Crystal & Symmetry & Functional & Donor level depth E$_{C}$ − E$_{D}$ (hydrogenic model) [meV] & Effective donor Bohr radius a$_{D}$ [Å] & Effective static dielectric constant seen by a point charge \\
\hline
ZnRaOSe & #63 & DFT (r2SCAN) & 13.06 & 33.6 & 16.2 \\
CaLi$_{2}$GeO$_{4}$ & #121 & DFT (r2SCAN) & 110.76 & 7.1 & 9.4 \\
Lu$_{9}$Na$_{5}$K$_{4}$O$_{18}$ & #157 & DFT (r2SCAN) & 43.26 & 12.0 & 13.8 \\
Sn$_{3}$ZrO$_{8}$ & #3 & DFT (PBEsol) & 20.21 & 22.3 & 15.9 \\
InScO$_{3}$ & #73 & DFT (r2SCAN) & 37.00 & 14.6 & 13.2 \\
SnCa$_{3}$Se$_{4}$ & #214 & DFT (r2SCAN) & 13.22 & 21.1 & 25.7 \\
alpha-AlLiO$_{2}$ & #166 & DFT (r2SCAN) & 91.38 & 7.2 & 11.0 \\
Ca$_{3}$SiO$_{5}$ & #130 & DFT (r2SCAN) & 65.96 & 8.5 & 13.1 \\
LuRbO$_{2}$ & #166 & DFT (r2SCAN) & 66.17 & 7.8 & 14.0 \\
ZnBaO$_{2}$ & #152 & DFT (r2SCAN) & 40.84 & 12.9 & 13.6 \\
CdSiO$_{3}$ & #148 & DFT (r2SCAN) & 42.94 & 14.4 & 11.6 \\
HfGeO4 & I41/a & DFT (r2SCAN) & 79.52 & 5.6 & 16.1 \\
ZrMgSb$_{2}$O$_{8}$ & #3 & DFT (r2SCAN) & 40.79 & 12.0 & 14.5 \\
Zn$_{2}$BaO$_{3}$ & #71 & DFT (r2SCAN) & 11.29 & 28.0 & 22.7 \\
In$_{3}$ScBa$_{2}$O$_{8}$ & #14 & r2SCAN+rVV10 & 25.17 & 18.5 & 15.3 \\
orthorhombic HfPbO$_{3}$ & #55 & DFT (PBEsol) & 0.880 & 97.3 & 85.6 \\